Simulation summary

[r²SCAN] Hf3PtAl3Si2 [P-62m]: reflectivity for light of wavelength 450 nm = 46 %, reflectivity for light of wavelength 550 nm = 56 %, reflectivity for light of wavelength 633 nm = 54 %, reflectivity for light of wavelength 650 nm = 53 %
[r²SCAN] GaMgPdSc [F-43m]: reflectivity for light of wavelength 450 nm = 28 %, reflectivity for light of wavelength 550 nm = 41 %, reflectivity for light of wavelength 633 nm = 55 %, reflectivity for light of wavelength 650 nm = 58 %
[r²SCAN] hcp Y [P63/mmc]: reflectivity for light of wavelength 450 nm = 55 %, reflectivity for light of wavelength 550 nm = 54 %, reflectivity for light of wavelength 633 nm = 52 %, reflectivity for light of wavelength 650 nm = 50 %
[r²SCAN] V4GeC2As [P-6m2]: reflectivity for light of wavelength 450 nm = 45 %, reflectivity for light of wavelength 550 nm = 51 %, reflectivity for light of wavelength 633 nm = 53 %, reflectivity for light of wavelength 650 nm = 54 %
[r²SCAN] Pd2SnZr [P63/mmc]: reflectivity for light of wavelength 450 nm = 52 %, reflectivity for light of wavelength 550 nm = 47 %, reflectivity for light of wavelength 633 nm = 42 %, reflectivity for light of wavelength 650 nm = 41 %
[r²SCAN] Al5IrNiSr [Imm2]: reflectivity for light of wavelength 450 nm = 47 %, reflectivity for light of wavelength 550 nm = 52 %, reflectivity for light of wavelength 633 nm = 56 %, reflectivity for light of wavelength 650 nm = 57 %
[r²SCAN] CaPd4 [Imma]: reflectivity for light of wavelength 450 nm = 52 %, reflectivity for light of wavelength 550 nm = 56 %, reflectivity for light of wavelength 633 nm = 57 %, reflectivity for light of wavelength 650 nm = 57 %
[r²SCAN] Ag4Mg5Sr2 [Immm]: reflectivity for light of wavelength 450 nm = 73 %, reflectivity for light of wavelength 550 nm = 78 %, reflectivity for light of wavelength 633 nm = 80 %, reflectivity for light of wavelength 650 nm = 81 %
[r²SCAN] Ir4RhTi5 [P4/mmm]: reflectivity for light of wavelength 450 nm = 54 %, reflectivity for light of wavelength 550 nm = 54 %, reflectivity for light of wavelength 633 nm = 53 %, reflectivity for light of wavelength 650 nm = 53 %
[r²SCAN] As2LaZr [R-3m]: reflectivity for light of wavelength 450 nm = 36 %, reflectivity for light of wavelength 550 nm = 39 %, reflectivity for light of wavelength 633 nm = 35 %, reflectivity for light of wavelength 650 nm = 35 %
[r²SCAN] CrMoPtRu [Pmmm]: reflectivity for light of wavelength 450 nm = 64 %, reflectivity for light of wavelength 550 nm = 65 %, reflectivity for light of wavelength 633 nm = 66 %, reflectivity for light of wavelength 650 nm = 66 %
[r²SCAN] Ni2Sc5Si [I4/mcm]: reflectivity for light of wavelength 450 nm = 47 %, reflectivity for light of wavelength 550 nm = 51 %, reflectivity for light of wavelength 633 nm = 56 %, reflectivity for light of wavelength 650 nm = 57 %
[r²SCAN] Ba2In5Mg5 [Pmmm]: reflectivity for light of wavelength 450 nm = 64 %, reflectivity for light of wavelength 550 nm = 65 %, reflectivity for light of wavelength 633 nm = 66 %, reflectivity for light of wavelength 650 nm = 66 %
[r²SCAN] CoFe6Mn [R-3m]: reflectivity for light of wavelength 450 nm = 49 %, reflectivity for light of wavelength 550 nm = 52 %, reflectivity for light of wavelength 633 nm = 56 %, reflectivity for light of wavelength 650 nm = 56 %
[r²SCAN] Al4LaNi2Zn [Immm]: reflectivity for light of wavelength 450 nm = 53 %, reflectivity for light of wavelength 550 nm = 51 %, reflectivity for light of wavelength 633 nm = 50 %, reflectivity for light of wavelength 650 nm = 51 %
[r²SCAN] PY2 [Pnma]: reflectivity for light of wavelength 450 nm = 35 %, reflectivity for light of wavelength 550 nm = 36 %, reflectivity for light of wavelength 633 nm = 43 %, reflectivity for light of wavelength 650 nm = 43 %
[r²SCAN] HfTa3C2 [P-3m1]: reflectivity for light of wavelength 450 nm = 44 %, reflectivity for light of wavelength 550 nm = 47 %, reflectivity for light of wavelength 633 nm = 49 %, reflectivity for light of wavelength 650 nm = 49 %
[r²SCAN] Al9Nb3Ti4 [P4/mmm]: reflectivity for light of wavelength 450 nm = 51 %, reflectivity for light of wavelength 550 nm = 53 %, reflectivity for light of wavelength 633 nm = 55 %, reflectivity for light of wavelength 650 nm = 56 %
[r²SCAN] CaInLa [P63/mmc]: reflectivity for light of wavelength 450 nm = 52 %, reflectivity for light of wavelength 550 nm = 57 %, reflectivity for light of wavelength 633 nm = 56 %, reflectivity for light of wavelength 650 nm = 56 %
[r²SCAN] Al2Ge2Zr [Cmcm]: reflectivity for light of wavelength 450 nm = 63 %, reflectivity for light of wavelength 550 nm = 61 %, reflectivity for light of wavelength 633 nm = 60 %, reflectivity for light of wavelength 650 nm = 59 %
[r²SCAN] BaCuLaSi3 [Fmmm]: reflectivity for light of wavelength 450 nm = 44 %, reflectivity for light of wavelength 550 nm = 42 %, reflectivity for light of wavelength 633 nm = 44 %, reflectivity for light of wavelength 650 nm = 43 %
[r²SCAN] CLa3Pd [C2/m]: reflectivity for light of wavelength 450 nm = 46 %, reflectivity for light of wavelength 550 nm = 49 %, reflectivity for light of wavelength 633 nm = 51 %, reflectivity for light of wavelength 650 nm = 51 %
[r²SCAN] La2Pd4AgSi3 [P-4m2]: reflectivity for light of wavelength 450 nm = 42 %, reflectivity for light of wavelength 550 nm = 47 %, reflectivity for light of wavelength 633 nm = 49 %, reflectivity for light of wavelength 650 nm = 50 %
[r²SCAN] AgAuSn2 [P21/m]: reflectivity for light of wavelength 450 nm = 69 %, reflectivity for light of wavelength 550 nm = 75 %, reflectivity for light of wavelength 633 nm = 74 %, reflectivity for light of wavelength 650 nm = 74 %
[r²SCAN] Al2SnY [P4/mmm]: reflectivity for light of wavelength 450 nm = 66 %, reflectivity for light of wavelength 550 nm = 66 %, reflectivity for light of wavelength 633 nm = 64 %, reflectivity for light of wavelength 650 nm = 64 %
[r²SCAN] Ca2Pt4CuSi3 [P-4m2]: reflectivity for light of wavelength 450 nm = 46 %, reflectivity for light of wavelength 550 nm = 55 %, reflectivity for light of wavelength 633 nm = 59 %, reflectivity for light of wavelength 650 nm = 60 %
[r²SCAN] NbTa15 [Cmmm]: reflectivity for light of wavelength 450 nm = 41 %, reflectivity for light of wavelength 550 nm = 35 %, reflectivity for light of wavelength 633 nm = 55 %, reflectivity for light of wavelength 650 nm = 61 %
[r²SCAN] Ta3RuRh2 [Imma]: reflectivity for light of wavelength 450 nm = 56 %, reflectivity for light of wavelength 550 nm = 56 %, reflectivity for light of wavelength 633 nm = 50 %, reflectivity for light of wavelength 650 nm = 50 %
[r²SCAN] Hf2InPd3 [Cmmm]: reflectivity for light of wavelength 450 nm = 37 %, reflectivity for light of wavelength 550 nm = 42 %, reflectivity for light of wavelength 633 nm = 55 %, reflectivity for light of wavelength 650 nm = 56 %
[r²SCAN] CrCoIr6 [P4/mmm]: reflectivity for light of wavelength 450 nm = 71 %, reflectivity for light of wavelength 550 nm = 68 %, reflectivity for light of wavelength 633 nm = 68 %, reflectivity for light of wavelength 650 nm = 69 %
[r²SCAN] GdCu2Si2 [I4/mmm]: reflectivity for light of wavelength 450 nm = 49 %, reflectivity for light of wavelength 550 nm = 47 %, reflectivity for light of wavelength 633 nm = 50 %, reflectivity for light of wavelength 650 nm = 50 %
[r²SCAN] MgGa4Al [C2/m]: reflectivity for light of wavelength 450 nm = 86 %, reflectivity for light of wavelength 550 nm = 86 %, reflectivity for light of wavelength 633 nm = 81 %, reflectivity for light of wavelength 650 nm = 81 %